Simulation summary

monoclinic CrRu2 [C2/m], under biaxial strain of -1.2% in the (001) plane by r2SCAN -> maximum first-shell Ru–neighbour separation r_max 2.710 Å, ε_zz (z normal to the (001) plane) 0.974 %
monoclinic Ru3Ni3Ge2Si2 [Cm], under biaxial strain of -1% in the (010) plane by r2SCAN -> maximum first-shell Ru–neighbour separation r_max 3.167 Å, ε_zz (z normal to the (010) plane) 0.991 %
monoclinic HfZrTiRuN4 [P2/m], under biaxial strain of +3% in the (001) plane by r2SCAN -> maximum first-shell Ru–neighbour separation r_max 2.226 Å, ε_zz (z normal to the (001) plane) -2.880 %
orthorhombic MoRu3 [Pmm2] by r2SCAN -> maximum first-shell Ru–neighbour separation r_max 2.768 Å
Ru4CoNi3 [Imm2], at 10 GPa by PBEsol -> maximum first-shell Ru–neighbour separation r_max 2.588 Å, relative volume change -3.193 %
monoclinic Ru4Cu3Al3 [Cm], under biaxial strain of -0.8% in the (001) plane by r2SCAN -> maximum first-shell Ru–neighbour separation r_max 2.867 Å, ε_zz (z normal to the (001) plane) 1.063 %
DyRu2BP [Cmcm], -1.5% biaxial strain in the (001) plane by PBEsol -> maximum first-shell Ru–neighbour separation r_max 1.904 Å, ε_zz (z normal to the (001) plane) 1.318 %
Ru4NiCu3Al8 [Amm2], -0.5% biaxial strain in the (010) plane by r2SCAN -> maximum first-shell Ru–neighbour separation r_max 3.043 Å, ε_zz (z normal to the (010) plane) 0.434 %
orthorhombic Ta6CrOsRu4 [Immm], under an applied pressure of 1.5 GPa by r2SCAN -> maximum first-shell Ru–neighbour separation r_max 3.205 Å, relative volume change -0.539 %
orthorhombic IrRu5 [Cmmm], under biaxial strain of -2% in the (001) plane by r2SCAN -> maximum first-shell Ru–neighbour separation r_max 2.694 Å, ε_zz (z normal to the (001) plane) 1.840 %
RuWO5 [Amm2], +1.5% biaxial strain in the (100) plane by r2SCAN -> maximum first-shell Ru–neighbour separation r_max 2.119 Å, ε_zz (z normal to the (100) plane) -0.164 %
CoRu5Sn6 [C2/m], +2.4% biaxial strain in the (001) plane by PBEsol -> maximum first-shell Ru–neighbour separation r_max 2.857 Å, ε_zz (z normal to the (001) plane) -2.824 %
orthorhombic W4Ru2CoCu [Amm2] by r2SCAN -> maximum first-shell Ru–neighbour separation r_max 2.749 Å
orthorhombic Ti5Ru6 [Immm] by r2SCAN -> maximum first-shell Ru–neighbour separation r_max 3.055 Å
orthorhombic Nb3Mo2Ru [Cmmm], under biaxial strain of -1.5% in the (001) plane by r2SCAN -> maximum first-shell Ru–neighbour separation r_max 2.768 Å, ε_zz (z normal to the (001) plane) 1.020 %
monoclinic Ru2GeSi [P21], under biaxial strain of +1.2% in the (010) plane by r2SCAN -> maximum first-shell Ru–neighbour separation r_max 2.974 Å, ε_zz (z normal to the (010) plane) -1.234 %